First-principles data

optB86b-vdW run on tetragonal AgBrF (P4/mmm) finished: ρ = 5.48 g/cc, energy above the lowest-energy combination of other phases = 32 meV atom⁻¹, DOS(EF) = 0.42 per eV per atom
DFT (r2SCAN) run on orthorhombic SmCrSe3 (Pnma) finished: ρ = 6.76 g/cc, energy above the lowest-energy combination of other phases = 14 meV atom⁻¹